Simulation summary

Compound; Symmetry; Theory; Remark; Energy of mixing from TlS and InS in the I4/mcm structure [meV/atom]
TlIn3S4; I-42m; DFT (PBEsol); doubtful: the cell and its end members may not have kept one structure; 94.50